First-principles data

* Ag6CuPt7 in Amm2: r2SCAN average distance d_avg from Pt to the 8 nearest atoms 2.758 Å
* Pd3Pt3Ge8 in P2/m: PBEsol average distance d_avg from Pt to the 8 nearest atoms 2.609 Å, average distance d_avg from Pd to the 8 nearest atoms 2.608 Å